Crystal, Symmetry, observed, Method, Formation enthalpy [eV/atom]
trigonal SbI₃, -, "formation enthalpy -98 kJ/mol, or -0.254 eV/atom (trigonal)", PBE+D3(BJ), -0.7
Zr₃Hf, "P6₃/mmc, no. 194", -, MACE-MPA-0 (machine-learned potential), 0.0